Simulation summary

With DFT-HSE06, we obtain for Li on Al's site next to Sc on Al's site in wurtzite AlN [P63mc] (charge -1, spin 1/2, about Cs symmetry, nucleus: Li with 4 N at 1.95 to 2.29 Å, part of the defect, 2.29 Å from the atom with the most spin) an isotropic HFCC of ⁷Li of -7.57 MHz, a dipolar HFCC A_dip of ⁷Li (A∥ = A_iso + 2A_dip) of 2.62 MHz, a C_Q(⁷Li) of -0.39 MHz, an EFG asymmetry (V_xx − V_yy)/V_zz of 0.14, a Voronoi atomic spin population ρ of 0.017 electrons and a l = 0 projected spin population in the atom's PAW sphere of -0.001 electrons.

Calculations on a substitutional Au dopant adjacent to a Li interstitial in diamond cubic Si (charge +1, spin 3/2, about C3v symmetry, nucleus: Li with 9 Si at 2.45 to 2.77 Å and 1 Au at 2.47 Å, part of the defect, 2.47 Å from the atom with the most spin) with DD-PBE0 on HSE06 geometries (remark: the ground state is unsure) yield an isotropic HFCC of ⁷Li of 4.55 MHz, a dipolar HFCC A_dip of ⁷Li (A∥ = A_iso + 2A_dip) of 0.45 MHz, a C_Q(⁷Li) of 0.09 MHz and a Voronoi atomic spin population ρ of 0.067 electrons.